[r2SCAN+U] lanthanum copper rhodium oxide (La₂CuRhO₆) in P2₁/m: mean La Bader volume = 17.5 Å3, mean Cu Bader volume = 8.5 Å3, mean Rh Bader volume = 10.9 Å3, mean O Bader volume = 11.6 Å3
[r2SCAN+U+rVV10] TiIBr₂ in Amm2: mean Ti Bader volume = 10.4 Å3, mean I Bader volume = 44.2 Å3, mean Br Bader volume = 36.8 Å3
[r2SCAN] Au-Ga-Sn compound Au₈Ga₂Sn in C2/m: shortest Au–Ga bond length = 2.57 angstrom, shortest Au–Au bond length = 2.74 angstrom, shortest Au–Sn bond length = 2.84 angstrom
[r2SCAN+rVV10 shifted to the HSE06 gap] potassium neptunium sulfide (K₂NpS₄) in I4/mmm: RI (long-wavelength limit) = 2.75, high-frequency dielectric constant = 7.56, refractive index n (λ = 589 nm) = 2.06, optical anisotropy Δn in the long-wavelength limit = 0.266, birefringence (λ = 589 nm) = 0.913, absorption threshold for vertical transitions at α = 1 μm⁻¹ = 1.31 eV